Calculations on Zr6CO [R32] with DFT (r2SCAN) yield a reflectivity at 450 nm of 48 %, a reflectivity at 550 nm of 51 %, a reflectivity at 633 nm of 53 % and a reflectivity at 650 nm of 53 %.
With DFT (r2SCAN), we obtain for Ca8PtAu2 [C2/m] a reflectivity at 450 nm of 62 %, a reflectivity at 550 nm of 66 %, a reflectivity at 633 nm of 67 % and a reflectivity at 650 nm of 67 %.
With DFT (r2SCAN), we obtain for Y2CoSn6 [Cmmm] a reflectivity at 450 nm of 51 %, a reflectivity at 550 nm of 55 %, a reflectivity at 633 nm of 57 % and a reflectivity at 650 nm of 57 %.
Calculations on PdCu6Zn2 [Immm] with DFT (r2SCAN) yield a reflectivity at 450 nm of 62 %, a reflectivity at 550 nm of 69 %, a reflectivity at 633 nm of 75 % and a reflectivity at 650 nm of 76 %.
With DFT (r2SCAN), we obtain for Pd3PtSb2 [Cmc21] a reflectivity at 450 nm of 53 %, a reflectivity at 550 nm of 56 %, a reflectivity at 633 nm of 59 % and a reflectivity at 650 nm of 60 %.
Calculations on Rh3GeB [P4/mbm] with DFT (r2SCAN) yield a reflectivity at 450 nm of 53 %, a reflectivity at 550 nm of 53 %, a reflectivity at 633 nm of 54 % and a reflectivity at 650 nm of 55 %.
Calculations on Au2F [C2] with DFT (r2SCAN) yield a reflectivity at 450 nm of 33 %, a reflectivity at 550 nm of 38 %, a reflectivity at 633 nm of 44 % and a reflectivity at 650 nm of 45 %.
With DFT (r2SCAN), we obtain for La2In3Ge2 [C2/m] a reflectivity at 450 nm of 55 %, a reflectivity at 550 nm of 58 %, a reflectivity at 633 nm of 60 % and a reflectivity at 650 nm of 61 %.
Calculations on Y2BiAs [R-3m] with r2SCAN+rVV10 yield a reflectivity at 450 nm of 38 %, a reflectivity at 550 nm of 34 %, a reflectivity at 633 nm of 36 % and a reflectivity at 650 nm of 37 %.
Calculations on Pd5Se8 [F-43m] with DFT (r2SCAN) yield a reflectivity at 450 nm of 53 %, a reflectivity at 550 nm of 53 %, a reflectivity at 633 nm of 57 % and a reflectivity at 650 nm of 56 %.
With DFT (r2SCAN), we obtain for Ag2Au3Zn3 [Immm] a reflectivity at 450 nm of 68 %, a reflectivity at 550 nm of 74 %, a reflectivity at 633 nm of 81 % and a reflectivity at 650 nm of 83 %.
Calculations on Mg2Rh4SnGe [P4/mmm] with DFT (r2SCAN) yield a reflectivity at 450 nm of 43 %, a reflectivity at 550 nm of 49 %, a reflectivity at 633 nm of 47 % and a reflectivity at 650 nm of 47 %.
With DFT (r2SCAN), we obtain for Sr2Au3 [Cmcm] a reflectivity at 450 nm of 40 %, a reflectivity at 550 nm of 45 %, a reflectivity at 633 nm of 46 % and a reflectivity at 650 nm of 46 %.
With DFT (r2SCAN), we obtain for SrIn2 [P63/mmc] a reflectivity at 450 nm of 64 %, a reflectivity at 550 nm of 68 %, a reflectivity at 633 nm of 71 % and a reflectivity at 650 nm of 71 %.
With DFT (r2SCAN), we obtain for HfTaCr [Imma] a reflectivity at 450 nm of 56 %, a reflectivity at 550 nm of 62 %, a reflectivity at 633 nm of 61 % and a reflectivity at 650 nm of 61 %.
Calculations on CaZnGe [P-6m2] with DFT (r2SCAN) yield a reflectivity at 450 nm of 46 %, a reflectivity at 550 nm of 54 %, a reflectivity at 633 nm of 51 % and a reflectivity at 650 nm of 49 %.
Calculations on ZrTeSe [C2/m] with r2SCAN+rVV10 yield a reflectivity at 450 nm of 24 %, a reflectivity at 550 nm of 42 %, a reflectivity at 633 nm of 49 % and a reflectivity at 650 nm of 49 %.
With DFT (r2SCAN), we obtain for CaCuSn4 [Cmcm] a reflectivity at 450 nm of 67 %, a reflectivity at 550 nm of 72 %, a reflectivity at 633 nm of 72 % and a reflectivity at 650 nm of 72 %.
Calculations on Na2MnOsO6 [I4/m] with r2SCAN+U yield a reflectivity at 450 nm of 38 %, a reflectivity at 550 nm of 34 %, a reflectivity at 633 nm of 28 % and a reflectivity at 650 nm of 27 %.
With DFT (r2SCAN), we obtain for La3Ir2Si3 [Cmcm] a reflectivity at 450 nm of 47 %, a reflectivity at 550 nm of 48 %, a reflectivity at 633 nm of 46 % and a reflectivity at 650 nm of 46 %.
Calculations on ordered Ti2Ga0.5Al2.5 [P4/m] with DFT (r2SCAN) yield a reflectivity at 450 nm of 49 %, a reflectivity at 550 nm of 51 %, a reflectivity at 633 nm of 52 % and a reflectivity at 650 nm of 53 %.
With DFT (r2SCAN), we obtain for Ba3Ir2Sn4 [C2/m] a reflectivity at 450 nm of 41 %, a reflectivity at 550 nm of 42 %, a reflectivity at 633 nm of 41 % and a reflectivity at 650 nm of 42 %.
With DFT (r2SCAN), we obtain for Hf5ZrN5 [C2/m] a reflectivity at 450 nm of 55 %, a reflectivity at 550 nm of 63 %, a reflectivity at 633 nm of 64 % and a reflectivity at 650 nm of 64 %.
With DFT (r2SCAN), we obtain for Y5CSe4 [I4/mmm] a reflectivity at 450 nm of 21 %, a reflectivity at 550 nm of 27 %, a reflectivity at 633 nm of 28 % and a reflectivity at 650 nm of 30 %.